First-principles data

When the reaction Mo(MeCp)(CO)2(NO) → O* + C8H7MoNO2* (Mo(MeCp)(CO)2(NO) = dicarbonyl(methylcyclopentadienyl)(nitrosyl)molybdenum) at a full inhibitor layer of bis(dimethylamino)dimethylsilane (bound by SiMe2(NMe2)2 → SiC6H17N2* + ½ H2; 2.0 per nm²) on clean Mo(110) surface (1.54 nm² slab cell, gas phase at 10 Pa) is calculated with transition-state theory on optB88-vdW//r²SCAN+rVV10 (remark: not checked against measurements; a spectator ligand has slipped on or left its metal; from a constrained structure, not a true saddle; the inhibitors move aside, over an unknown barrier; the top may be a constrained point on the way into the layer; with estimated vibrations), the base-10 logarithm of the per-site net rate in s⁻¹ at 150 °C, assuming no competing reactions is 1.7, the base-10 logarithm of the per-site net rate in s⁻¹ at 250 °C, assuming no competing reactions is 1.0 and the base-10 logarithm of the per-site net rate in s⁻¹ at 350 °C, assuming no competing reactions is 0.5.